Calculated properties

Q: What does LAK on r2SCAN geometries give for an H atom (neighbours Ga at 1.60 Å (which has 3 O), In at 2.20 Å (5 O); nearest O at 2.62 and 2.69 Å) at an O vacancy holding two H (charge +2; as one H on metal and a hydroxyl; the missing O was bonded to 1 In and 2 Ga; nearest metals Ga at 1.7 Å, In at 2.2 Å, Ga at 2.5 Å, Zn at 3.0 Å and Ga at 3.5 Å) in low-density amorphous structure of InGaZnO4 at 5.53 grams per cubic centimetre (remark: such values missed their lab check, which had only other elements; a learned potential made the glass)?
A: The quadrupole coupling C_Q of ²H is 0.072 MHz and the field-gradient asymmetry η is 0.15.

Task: estimate the LAK on r2SCAN geometries result for an H atom (neighbours Ga at 1.67 Å (which has 4 O), In at 2.06 Å (5 O); nearest O at 2.52 and 2.64 Å) at an O vacancy holding one H (charge +1; as H on metal; the missing O was bonded to 3 In and 1 Ga; nearest metals Ga at 1.7 Å, In at 2.3 Å, In at 2.6 Å, In at 2.7 Å and In at 3.3 Å) in amorphous In-Ga-Zn oxide (In:Ga:Zn = 3:1:1) (remark: such values missed their lab check, which had only other elements; a learned potential made the glass).
Answer: quadrupole coupling C_Q of ²H 0.056 MHz and field-gradient asymmetry η 0.26

Q: What does r2SCAN meta-GGA give for an H atom (of a hydroxyl; nearest O at 0.973 and 2.27 Å; its O has Zn at 2.10 Å (which has 4 O), In at 2.25 Å (6 O), In at 2.32 Å (6 O)) at interstitial H (charge +1; as a hydroxyl; nearest metals Zn at 2.3 Å, Zn at 2.5 Å, In at 2.5 Å, In at 2.7 Å and In at 2.9 Å) in amorphous InGaZnO_x (In/Ga/Zn molar ratio 5/1/6) (remark: such values missed their lab check, which had only other elements; a learned potential made the glass)?
A: The quadrupole coupling C_Q of ²H is 0.277 MHz and the field-gradient asymmetry η is 0.04.

Q: What does LAK on r2SCAN geometries give for an H atom (neighbours Ga at 1.56 Å (which has 3 O); nearest O at 2.40 and 2.61 Å) at interstitial H (charge -1; as H on metal; nearest metals Ga at 1.6 Å, Ga at 2.5 Å, In at 2.7 Å, Ga at 2.9 Å and Ga at 3.4 Å) in amorphous In-Ga-Zn oxide (In:Ga:Zn = 1:4:1) (remark: such values missed their lab check, which had only other elements; a learned potential made the glass; usually not the lowest form at this charge)?
A: The quadrupole coupling C_Q of ²H is 0.083 MHz and the field-gradient asymmetry η is 0.07.